According to GFN1-xTB (tight binding), B2NP in P3m1 (ε_biax = +1.5% in the (11-20) plane) has a volume of 9 Å^3/atom.

At the r2SCAN+D3(BJ)-ATM level, ZnCd3O4 in P-43m (ε_biax = -1% in the (110) plane) shows a volume of 15 Å^3/atom.